Task: estimate the r²SCAN on r²SCAN+rVV10 geometries result for an unsupported (010) nanosheet comprising 6 cationic layers of orthorhombic Pca21-ZrO₂ (c as the polar axis, uptake of 2 NH₃ per surface in a 27 Å² cell) (remark: not checked against measurements; sensitive to the arrangement of H).
Answer: absolute value of the vacuum-level discontinuity across the film 0.00 eV

Task: estimate the HSE06 on r²SCAN+rVV10 geometries result for a vacuum-separated HfO₂ (010) slab containing 6 cation layers and constructed from the monoclinic structure (space group P21/c) (H₂O adsorbed on both faces, 2 per 26 Å² on each) (remark: not checked against measurements; sensitive to the arrangement of H).
Answer: absolute value of the vacuum-level discontinuity across the film 0.00 eV and ionisation energy change ΔIE from the bare film (bulk band-edge reference, two-face average) -2.33 eV

Q: What does r²SCAN on r²SCAN+rVV10 geometries give for an unsupported (110) nanosheet comprising 8 cationic layers of orthorhombic Pca21-Hf₀.₅Zr₀.₅O₂ (polar axis: c, ordering: alternate Hf/Zr planes, surface substitution: O → NH, count on each face: 1 per 37 Å² cell) (remark: not checked against measurements; sensitive to the arrangement of H)?
A: The absolute value of the vacuum-level discontinuity across the film is 0.01 eV.